Calculated properties

With WC, we obtain for MgGa$_2$ (P6/mmm, no. 191) a near-Fermi-level density of states (DOS, window half-width ≈ 0.2 eV) of 0.307 states/eV per atom and an avg. Fermi velocity v$_F$ of 12.94 10⁵ m/s.
With PBEsol, we obtain for HfRu$_2$In (Fm$\bar{3}$m, no. 225) a near-Fermi-level density of states (DOS, window half-width ≈ 0.2 eV) of 1.082 states/eV per atom, an avg. Fermi velocity v$_F$ of 2.831 10⁵ m/s, a Hill-averaged shear modulus G$_H$ of 84.40 GPa, a Hill Young's modulus E$_H$ of 222.4 GPa, an elastic stiffness coefficient c$_{11}$ of 289.1 GPa and an elastic stiffness coefficient c$_{12}$ of 159.8 GPa.
With MGGAC, we obtain for TiVC$_2$ (P6$_3$/mmc, no. 194) a near-Fermi-level density of states (DOS, window half-width ≈ 0.2 eV) of 0.635 states/eV per atom.
Calculations on Lu$_2$PdAl$_6$ (P$\bar{3}$m1, no. 164) with HSE06 yield a near-Fermi-level density of states (DOS, window half-width ≈ 0.2 eV) of 0.365 states/eV per atom.
With HISS, we obtain for HfNbGaC (P-3m1) a near-Fermi-level density of states (DOS, window half-width ≈ 0.2 eV) of 0.231 states/eV per atom.
With rVV10, we obtain for PdNb2Te6 (C2/m) a near-Fermi-level density of states (DOS, window half-width ≈ 0.2 eV) of 0.306 states/eV per atom, a Hill-averaged shear modulus G$_H$ of 14.98 GPa, a Hill Young's modulus E$_H$ of 39.17 GPa and an isotropic Poisson ratio (VRH) of 0.307.
Calculations on NiAlP (F$\bar{4}$3m, no. 216) with PBEsol yield a near-Fermi-level density of states (DOS, window half-width ≈ 0.2 eV) of 0.184 states/eV per atom, an avg. Fermi velocity v$_F$ of 4.873 10⁵ m/s, a Hill-averaged shear modulus G$_H$ of 50.27 GPa, a Hill Young's modulus E$_H$ of 135.5 GPa, an elastic stiffness coefficient c$_{11}$ of 183.7 GPa and an elastic stiffness coefficient c$_{12}$ of 130.3 GPa.
With r2SCAN-L, we obtain for ordered WSi$_{0.5}$Ge$_{0.5}$ (Cmmm, no. 65) (keeping the Ti$_2$SiGe lattice) a near-Fermi-level density of states (DOS, window half-width ≈ 0.2 eV) of 0.796 states/eV per atom and an avg. Fermi velocity v$_F$ of 5.236 10⁵ m/s.
With HSE06, we obtain for TiW$_2$CN$_2$ (P3m1, no. 156) (remark: doubtful: the cells may be in different spin or electronic states, so their differences needn't come from the stated change) a near-Fermi-level density of states (DOS, window half-width ≈ 0.2 eV) of 0.255 states/eV per atom.
Calculations on TiNi5 (Cmmm) (-3% uniaxial strain along [001], other dimensions held) with SOGGA yield a near-Fermi-level density of states (DOS, window half-width ≈ 0.2 eV) of 1.000 states/eV per atom, an E$_{strained}$ − E$_{unstrained}$ of 10.24 meV/atom and a uniaxial normal stress (compression negative) of -9.806 GPa.
With LDA, we obtain for Mg$_2$Cu$_6$B (Fm$\bar{3}$m, no. 225) a near-Fermi-level density of states (DOS, window half-width ≈ 0.2 eV) of 0.254 states/eV per atom.
Calculations on CoPt$_4$Ni (P4/mmm, no. 123) (+0.75% [100] uniaxial strain) with LDA yield a near-Fermi-level density of states (DOS, window half-width ≈ 0.2 eV) of 1.413 states/eV per atom, a spin polarisation near the Fermi level of -30.96 % and a highest spin magnetic moment among all atomic sites of 1.858 Bohr magnetons.
With HSE06, we obtain for Sc$_2$PdCu (P4/mmm, no. 123) (keeping the Sc$_2$PdAg lattice) a near-Fermi-level density of states (DOS, window half-width ≈ 0.2 eV) of 0.623 states/eV per atom and an avg. Fermi velocity v$_F$ of 5.629 10⁵ m/s.
Calculations on Sc$_2$Ir$_3$Zn (P$\bar{3}$m1, no. 164) with r2SCAN yield a near-Fermi-level density of states (DOS, window half-width ≈ 0.2 eV) of 0.305 states/eV per atom, a polarization-averaged intraband plasma energy of 5.941 eV, an ω$_p$ (basal plane) of 5.919 eV, an ω$_p$ ∥ c of 5.984 eV, a bulk resistivity × MFP, directional mean of 12.09 10⁻¹⁶ Ω m² and a (ρλ)_ab of 12.14 10⁻¹⁶ Ω m².
With WC, we obtain for Mg$_4$Pt$_3$AuGa$_2$ (C2, no. 5) (under biaxial strain of +3% in the (001) plane, other dimensions fixed) a near-Fermi-level density of states (DOS, window half-width ≈ 0.2 eV) of 0.326 states/eV per atom, an E$_{strained}$ − E$_{unstrained}$ of 23.50 meV/atom and an average in-plane stress (σ$_{xx}$ + σ$_{yy}$)/2 (tensile > 0) of 6.452 GPa.
Calculations on BaSrAuAg (F$\bar{4}$3m, no. 216) with WC yield a near-Fermi-level density of states (DOS, window half-width ≈ 0.2 eV) of 0.671 states/eV per atom and an avg. Fermi velocity v$_F$ of 5.495 10⁵ m/s.
With PBEsol, we obtain for HfAu$_2$Cu (P4/mmm, no. 123) (keeping the TaAu$_2$Cu lattice) a near-Fermi-level density of states (DOS, window half-width ≈ 0.2 eV) of 0.531 states/eV per atom.
Calculations on BaCuSn (P$\bar{6}$m2, no. 187) (keeping the BaAuSn lattice) with HSE06 yield a near-Fermi-level density of states (DOS, window half-width ≈ 0.2 eV) of 0.563 states/eV per atom and an avg. Fermi velocity v$_F$ of 5.020 10⁵ m/s.
Calculations on marcasite-type RuN$_2$ with r2SCAN yield a near-Fermi-level density of states (DOS, window half-width ≈ 0.2 eV) of 0.344 states/eV per atom.
With LDA, we obtain for CuAl (Pm, no. 6) a near-Fermi-level density of states (DOS, window half-width ≈ 0.2 eV) of 0.275 states/eV per atom.
Calculations on Mo$_3$Rh$_5$ (Amm2, no. 38) with WC (remark: doubtful: the average over energy may be far from the value at the Fermi level itself, and can even change the other way) yield a near-Fermi-level density of states (DOS, window half-width ≈ 0.2 eV) of 0.842 states/eV per atom.
With optB88-vdW, we obtain for Ti2NbC (C2/m) a near-Fermi-level density of states (DOS, window half-width ≈ 0.2 eV) of 0.884 states/eV per atom and an avg. Fermi velocity v$_F$ of 2.978 10⁵ m/s.
Calculations on Sn$_3$Si$_6$C (Imm2, no. 44) ((001) biaxial strain, ε = +3%) with PBEsol yield a near-Fermi-level density of states (DOS, window half-width ≈ 0.2 eV) of 0.163 states/eV per atom, an E$_{strained}$ − E$_{unstrained}$ of 15.21 meV/atom and an average in-plane stress (σ$_{xx}$ + σ$_{yy}$)/2 (tensile > 0) of 3.557 GPa.
With r2SCAN, we obtain for AgCuZnGeTe4 (I-4) (+0.75% biaxial strain in the (001) plane) a near-Fermi-level density of states (DOS, window half-width ≈ 0.2 eV) of 0.071 states/eV per atom, an E$_{strained}$ − E$_{unstrained}$ of 0.562 meV/atom and an average in-plane stress (σ$_{xx}$ + σ$_{yy}$)/2 (tensile > 0) of 0.411 GPa.
Calculations on Mn$_2$Nb$_5$ (R$\bar{3}$m, no. 166) with optB88-vdW yield a near-Fermi-level density of states (DOS, window half-width ≈ 0.2 eV) of 0.830 states/eV per atom.
With LDA+SOC, we obtain for VWSe2Te2 (P3m1) a near-Fermi-level density of states (DOS, window half-width ≈ 0.2 eV) of 0.420 states/eV per atom, a highest spin magnetic moment among all atomic sites of 0.676 Bohr magnetons and a maximum absolute local orbital moment of 0.001 Bohr magnetons.
With HSE06, we obtain for ZrTiNi2Ge4 (P4mm) a near-Fermi-level density of states (DOS, window half-width ≈ 0.2 eV) of 0.429 states/eV per atom, a Hill-averaged shear modulus G$_H$ of 64.38 GPa, a Hill Young's modulus E$_H$ of 165.9 GPa, an elastic stiffness coefficient c$_{11}$ of 202.6 GPa, an elastic stiffness coefficient c$_{12}$ of 70.47 GPa and an elastic stiffness coefficient c$_{13}$ of 113.4 GPa.
With LDA, we obtain for LaHg3Al (I4mm) (+1% biaxial strain in the (001) plane, other dimensions held) a near-Fermi-level density of states (DOS, window half-width ≈ 0.2 eV) of 0.400 states/eV per atom, an E$_{strained}$ − E$_{unstrained}$ of 2.409 meV/atom and an average in-plane stress (σ$_{xx}$ + σ$_{yy}$)/2 (tensile > 0) of 1.653 GPa.
With HSE06, we obtain for GeSbSe$_3$ (R3m, no. 160) a near-Fermi-level density of states (DOS, window half-width ≈ 0.2 eV) of 0.604 states/eV per atom.
Calculations on WNi$_2$Au (P4/mmm, no. 123) (keeping the WNi$_2$Cu lattice) with LDA yield a near-Fermi-level density of states (DOS, window half-width ≈ 0.2 eV) of 0.506 states/eV per atom and an avg. Fermi velocity v$_F$ of 4.902 10⁵ m/s.
With optB88-vdW, we obtain for TiMo$_2$ (Cmmm, no. 65) (keeping the TiNb$_2$ lattice) a near-Fermi-level density of states (DOS, window half-width ≈ 0.2 eV) of 1.279 states/eV per atom.
Calculations on Pd$_2$P (Fm$\bar{3}$m, no. 225) (keeping the Cu$_2$P lattice) with r2SCAN yield a near-Fermi-level density of states (DOS, window half-width ≈ 0.2 eV) of 0.558 states/eV per atom, an avg. Fermi velocity v$_F$ of 6.832 10⁵ m/s, a polarization-averaged intraband plasma energy of 7.574 eV and a bulk resistivity × MFP, directional mean of 6.533 10⁻¹⁶ Ω m².